DFT results

- Al5 Ba1 Pd1 Rh1 in Imm2: r²SCAN R(450 nm) 47 %, R(550 nm) 50 %, R(633 nm) 59 %, R(650 nm) 61 %
- PdCuZn6 in C2/m: r²SCAN R(450 nm) 59 %, R(550 nm) 65 %, R(633 nm) 72 %, R(650 nm) 73 %
- Pd1 S6 Zr3 in R-3: r²SCAN R(450 nm) 30 %, R(550 nm) 29 %, R(633 nm) 28 %, R(650 nm) 30 %
- Cd1 Pd2 Sm2 in P4/mbm: r²SCAN R(450 nm) 45 %, R(550 nm) 48 %, R(633 nm) 51 %, R(650 nm) 53 %
- Al1 Pd8 Sb2 in Immm: r²SCAN R(450 nm) 54 %, R(550 nm) 59 %, R(633 nm) 61 %, R(650 nm) 61 %
- Ca2 Cu3 Ni1 Sn4 in P-4m2: r²SCAN R(450 nm) 47 %, R(550 nm) 43 %, R(633 nm) 61 %, R(650 nm) 63 %
- Rh1 Y3 Zn1 in Fmmm: r²SCAN R(450 nm) 43 %, R(550 nm) 52 %, R(633 nm) 57 %, R(650 nm) 58 %
- LaPd2Sn in P63/mmc: r²SCAN R(450 nm) 36 %, R(550 nm) 34 %, R(633 nm) 37 %, R(650 nm) 39 %